Crystal & Space group & System & Functional & Result \\
\hline
Ca2AlSbO6 & P21/c & at 600 K & r²SCAN & lattice thermal conductivity (a) 4.0 W/(m K); lattice thermal conductivity (b) 3.9 W/(m K); lattice thermal conductivity (c) 4.1 W/(m K) \\
CsNiF3 & R-3m & at 300 K & r²SCAN+U & lattice thermal conductivity 2.1 W/(m K); isotopically pure lattice thermal conductivity 2.1 W/(m K); lattice thermal conductivity in 100 nm grains 1.7 W/(m K); lattice thermal diffusivity 0.93 mm²/s; isochoric heat capacity 2.28 MJ/(m³ K); heat capacity weighted anharmonic linewidth percent of frequency 2.9 \\
CdBeTe2 & Pmc21 & at 600 K & r²SCAN+rVV10 & lattice thermal conductivity 3.0 W/(m K); isotopically pure lattice thermal conductivity 3.1 W/(m K); lattice thermal conductivity in 100 nm grains 1.9 W/(m K); lattice thermal diffusivity 2.1 mm²/s; isochoric heat capacity 1.45 MJ/(m³ K); heat capacity weighted anharmonic linewidth percent of frequency 2.4 \\
Li2NiO3 & C2/m, No. 12 & at T = 300 K & r²SCAN+U & lattice thermal conductivity 12 W/(m K); isotopically pure lattice thermal conductivity 13 W/(m K); lattice thermal conductivity in 100 nm grains 9.1 W/(m K); lattice thermal diffusivity 3.4 mm²/s; isochoric heat capacity 3.70 MJ/(m³ K); heat capacity weighted anharmonic linewidth percent of frequency 2.0 \\
Ca3NiMnO6 & R-3c & at 300 K & r²SCAN+U & lattice thermal conductivity (a) 4.0 W/(m K); lattice thermal conductivity (b) 4.0 W/(m K); lattice thermal conductivity (c) 6.3 W/(m K) \\
Y3In3HfSe8 & R-3m, No. 166 & at T = 300 K & r²SCAN+rVV10 & lattice thermal conductivity (a) 0.94 W/(m K); lattice thermal conductivity (b) 0.94 W/(m K); lattice thermal conductivity (c) 0.48 W/(m K) \\
Sr6P3N & R-3, No. 148 & at T = 300 K & r²SCAN+rVV10 & lattice thermal conductivity (a) 2.5 W/(m K); lattice thermal conductivity (b) 2.5 W/(m K); lattice thermal conductivity (c) 2.4 W/(m K) \\
Sc2GeO5 & C2/c, No. 15 & at T = 600 K & r²SCAN & lattice thermal conductivity (a) 5.0 W/(m K); lattice thermal conductivity (b) 4.8 W/(m K); lattice thermal conductivity (c) 4.8 W/(m K) \\